Simulation summary

formula & symmetry & system & functional & remark & result \\
\hline
PtSnSe$_{4}$ & C2/m, monoclinic & - & HSE06 & - & electronic permittivity 11.5; refractive index 3.39; birefringence 0.701; reflectance below the gap 0.296; electronic polarisability 26.5 Å³ per formula unit \\
Sr$_{2}$MgBiSb & Cmc2$_{1}$, orthorhombic & - & r2SCAN + spin-orbit coupling & The undoped crystal's own electrons and holes change the coefficient by 10 μV/K or more up to 10¹⁸ per cm³ at 900 K, and the second set's often at heavier doping and lower temperature too. Those values hang on the gap, and on giving electrons and holes the same relaxation time. r2SCAN usually makes a gap too narrow. HSE06 gives these bands a gap of 0.88 eV & undoped Seebeck coefficient (a, 600 K) -341 μV/K; undoped Seebeck coefficient (a, 900 K) -258 μV/K; undoped Seebeck coefficient (b, 600 K) -129 μV/K; undoped Seebeck coefficient (b, 900 K) -54 μV/K; undoped Seebeck coefficient (c, 600 K) 152 μV/K; undoped Seebeck coefficient (c, 900 K) 90 μV/K \\
CaMnGe2O6 & C2/c & - & r2SCAN+U & - & net magnetic moment 0.00 μB/atom \\
kröhnkite-type Na$_{2}$Mn(SO$_{4}$)$_{2}$·2H$_{2}$O & - & - & r2SCAN+U & - & rms displacement at 298 K (O, a) 0.122 Å; rms displacement at 298 K (O, b) 0.128 Å; rms displacement at 298 K (O, c) 0.123 Å \\
Sr$_{4}$Zn$_{3}$F$_{14}$ & P-62m, hexagonal & valence-band holes & HSE06 + spin-orbit coupling & The holes are so heavy that they may hop rather than move in bands, which the calculation assumes & Seebeck coefficient at 600 K (doping 1e+18 per cm³) 847 μV/K; Seebeck coefficient at 600 K (doping 1e+19 per cm³) 649 μV/K; Seebeck coefficient at 600 K (doping 1e+20 per cm³) 450 μV/K; Seebeck coefficient at 600 K (doping 1e+21 per cm³) 251 μV/K \\
GaSe$_{2}$ & P-1, triclinic & evaluated at temperature T = 300 K & r2SCAN+rVV10 & - & median free path (heat carriers) 23 nm; median speed (heat carriers) 1.7 km/s; median lifetime (heat carriers) 12 ps \\
SrCaSn & Pnma, orthorhombic & - & r²SCAN & - & electronic permittivity 13.1; ionic permittivity 9.88; refractive index 3.62; birefringence 0.049; reflectance below the gap 0.321; electronic polarisability 20.1 Å³ per formula unit \\
SnSO$_{4}$ & Pnma, orthorhombic & valence-band holes & r2SCAN + spin-orbit coupling & - & Seebeck coefficient at 900 K (doping 1e+18 per cm³) 767 μV/K; Seebeck coefficient at 900 K (doping 1e+19 per cm³) 569 μV/K; Seebeck coefficient at 900 K (doping 1e+20 per cm³) 371 μV/K; Seebeck coefficient at 900 K (doping 1e+21 per cm³) 179 μV/K \\
Ba$_{3}$SrGe$_{2}$ & Ibam, orthorhombic & valence-band holes & HSE06 + spin-orbit coupling & - & Seebeck coefficient at 300 K (doping 1e+18 per cm³) 389 μV/K; Seebeck coefficient at 300 K (doping 1e+19 per cm³) 219 μV/K; Seebeck coefficient at 300 K (doping 1e+20 per cm³) 106 μV/K; Seebeck coefficient at 300 K (doping 1e+21 per cm³) 23 μV/K \\
LaMo(PO$_{4}$)$_{2}$ & P-3m1, trigonal & - & r2SCAN+U and HSE06 & has imaginary modes & electronic permittivity 3.17; refractive index 1.78; birefringence 0.031; reflectance below the gap 0.079; electronic polarisability 16.2 Å³ per formula unit; highest polar longitudinal frequency 1176 cm-1 \\
Mn$_{2}$Co$_{21}$B$_{6}$ & Fm-3m, cubic & - & r²SCAN & - & mean linear thermal expansion at 300 K 12.3 ppm/K; mean linear thermal expansion from 300 to 1000 K 13.6 ppm/K; fully quasi harmonic thermal expansion at 300 K 13.2 ppm/K; mean Gruneisen parameter at 300 K 1.99; thermal pressure at 300 K 7.5 MPa/K; zero point swelling 0.77 % of volume \\
Y$_{2}$Ag$_{3}$ScS$_{6}$ & C2/m, monoclinic & - & r²SCAN & - & energy above hull 38 meV/atom; cohesive energy 4.70 eV/atom; density 4.63 g/cm³ \\
Cs$_{2}$Sr$_{2}$BiSb & P4mm, tetragonal & evaluated at temperature T = 300 K & r2SCAN+rVV10 & - & frequency below which heat is carried (50%) 23 cm-1; frequency below which heat is carried (90%) 116 cm-1 \\
K$_{2}$Hg$_{3}$Ge$_{2}$S$_{8}$ & C2, monoclinic & valence-band holes & r2SCAN + spin-orbit coupling & - & Seebeck coefficient at 900 K (doping 1e+18 per cm³) 631 μV/K; Seebeck coefficient at 900 K (doping 1e+19 per cm³) 433 μV/K; Seebeck coefficient at 900 K (doping 1e+20 per cm³) 243 μV/K; Seebeck coefficient at 900 K (doping 1e+21 per cm³) 98 μV/K \\
Mn$_{3}$PS$_{8}$ & R-3m, rhombohedral & evaluated at temperature T = 600 K & r2SCAN+rVV10 & - & median speed (heat carriers along the best direction) 3.1 km/s; median lifetime (heat carriers along the best direction) 8.2 ps \\
Ca$_{3}$SbAs & Pmmn, orthorhombic & valence-band holes & HSE06 + spin-orbit coupling & - & Seebeck coefficient at 900 K (doping 1e+18 per cm³) 599 μV/K; Seebeck coefficient at 900 K (doping 1e+19 per cm³) 408 μV/K; Seebeck coefficient at 900 K (doping 1e+20 per cm³) 219 μV/K; Seebeck coefficient at 900 K (doping 1e+21 per cm³) 85 μV/K \\